Computed values

formula & symmetry & system & method & remark & ⁹⁹Tc quadrupole coupling χ = eQV_zz/h [MHz] \\
\hline
quartz (SiO2) & P3_221, trigonal & technetium atom occupying a silicon lattice site (Tc_Si), charge +1, spin 1, about C2 symmetry, nucleus: Tc with 4 O at 1.80 Å, part of the defect and with the most spin & DD-PBE0 on HSE06 geometries & not checked against measurements & -12.9 \\